First-principles data

According to r²SCAN, Sb-121 Mossbauer data on tetragonal Al2 Ca5 Sb1 in I4/mcm has an isomer shift against InSb (Sb) of 1.16 mm/s, a quadrupole coupling (Sb) of 0.05 mm/s, a field gradient Vzz (Sb) of -0.112 ×10²¹ V/m² and a field gradient's asymmetry (Sb) of 0.00. According to r²SCAN+rVV10, Sb-121 Mossbauer data on tetragonal Pu1 Sb1 in P4/mmm has an isomer shift against InSb (Sb) of 0.38 mm/s, a quadrupole coupling (Sb) of -13.90 mm/s and a field gradient Vzz (Sb) of 31.7 ×10²¹ V/m². At the r²SCAN+rVV10 level, Sb-121 Mossbauer data on orthorhombic As2 Sb1 Y4 in Cmcm shows an isomer shift against InSb (Sb) of 1.59 mm/s, a quadrupole coupling (Sb) of -5.14 mm/s, a field gradient Vzz (Sb) of 11.7 ×10²¹ V/m² and a field gradient's asymmetry (Sb) of 0.89. According to r²SCAN, Sb-121 Mossbauer data on tetragonal Ca5 In2 Sb1 in I4/mcm has an isomer shift against InSb (Sb) of 0.99 mm/s, a quadrupole coupling (Sb) of 1.33 mm/s, a field gradient Vzz (Sb) of -3.04 ×10²¹ V/m² and a field gradient's asymmetry (Sb) of 0.00.